DFT results

According to DFT-r2SCAN, the (110) surface of Zr2AuB2 (Cmmm) (12.2 Å film) has a workfunction of 3.4 eV.
According to DFT-PBEsol, the (100) surface of CaMgP (I4/mmm) (10.2 Å film) has a workfunction of 3.4 eV.
At the DFT-PBEsol level, the (101) surface of TaCu (P4/nmm) (10.4 Å film) shows a workfunction of 4.6 eV.
According to EV93, the (100) surface of ScCoFeGe2 (I-4m2) (7.7 Å film) (remark: doubtful) has a workfunction of 3.8 eV.
At the DFT-r2SCAN level, an isolated sheet of GaNi$_{5}$Se$_{2}$ (I4/mmm) (layer number N = 1) shows a workfunction of 4.9 eV.
According to rev-vdW-DF2, a Heusler GaNi$_{2}$Zr(110) slab (6.4 Å thin film) has a workfunction of 4.0 eV.
According to DFT-PBEsol, a Pt(311) slab (7.1 Å thin film) has a workfunction of 5.7 eV. When Pt (Fm-3m) is measured, the work function is 5.32 eV (effective work function).
At the DFT-HSE06 level, the (10-10) surface of CoAl6Ge2 (P-62m) (5.7 Å film) shows a workfunction of 4.3 eV.
According to DFT-PBEsol, the (100) surface of Zr3Ta2C5 (C2/m) (4.7 Å film) has a workfunction of 4.7 eV.
At the DFT-PBEsol level, a CaMg$_{5}$Y$_{4}$(101) slab (P4/mmm) (11.1 Å thin film) shows a workfunction of 3.1 eV.
At the optPBE-vdW level, a (110)-oriented slab of CrTa$_{3}$ (ca. 9 Å thick, outermost chromium exchanged for manganese) shows a workfunction of 4.7 eV.
At the DFT-HSE06 level, an Ag$_{9}$Cu(110) slab (P4/m) (13.5 Å thin film) shows a workfunction of 3.9 eV.
According to WC, a half-Heusler GeIrTa(110) slab (12.6 Å thin film) has a workfunction of 4.5 eV.
At the DFT-HSE06 level, a (110) film of Zr5NO2 (about 10 Å thick (on the ordered crystal's own axes), with C for the outermost O) shows a workfunction of 3.2 eV.
According to vdW-DF3-opt2, a Ni$_{4}$PtSc$_{5}$(101) slab (P4/mmm) (9.3 Å thin film) has a workfunction of 3.9 eV.
According to DFT-r2SCAN, an AuNSr$_{2}$(11$\bar{2}$0) slab (R$\bar{3}$m) (5.7 Å thin film) (remark: doubtful) has a workfunction of 2.7 eV.
At the r2SCAN-L level, a Cu$_{2}$Ir(0001) slab (P$\bar{3}$m1) (6.3 Å thin film) shows a workfunction of 5.1 eV.
At the DFT-r2SCAN level, the (110) surface of ZrCoNiZn (F-43m) (8.5 Å film) shows a workfunction of 4.0 eV.
According to r2SCAN+rVV10, an InPd$_{4}$Sb$_{3}$(100) slab (Imm2) (8.1 Å thin film) has a workfunction of 4.7 eV.
At the DFT-r2SCAN level, the (311) surface of VIr3 (Pm-3m) (4.6 Å film) shows a workfunction of 5.0 eV.
According to DFT-PBEsol, a GeNiTa(100) slab (Pnma) (9.3 Å thin film) has a workfunction of 4.9 eV.
According to r2SCAN+SOC, the (001) surface of Sc3GeS2 (Immm) (16.7 Å film) has a workfunction of 2.6 eV.
At the MS0 level, an AlCuPd$_{2}$(100) slab (I4/mmm) (6.0 Å thin film) shows a workfunction of 4.6 eV.
According to DFT-r2SCAN, an AlAu$_{3}$In(001) slab (P2$_{1}$/m) (16.1 Å thin film) has a workfunction of 4.1 eV.